Computed values

tetragonal (P42/nmc) phase of ZrO₂ doped with Ga on 6.25% of cation sites, with 1.56% of the O sites vacant for charge compensation, clamped to the polar phase's (111) plane at -3% biaxial strain, in its own lowest orientation, one quasi-random Zr30Ga2O63 cell by DFT-LDA (remark: the same calculation in r2SCAN+rVV10 missed its lab check) -> energy relative to the antipolar Pbca film -71.5 meV per formula unit